Computed values

Crystal	Symmetry	Functional	Stiffness matrix element C44 [GPa]	ν_VRH	Polycrystalline longitudinal sound velocity [km/s]	Transverse sound velocity vt of the polycrystalline aggregate [km/s]	Debye temperature from elastic constants [K]
tetragonal NiAu2O4	I4_1/a, no. 88	PET-OMAD-S (machine-learned potential)	35.47	0.341	4.576	2.246	331.9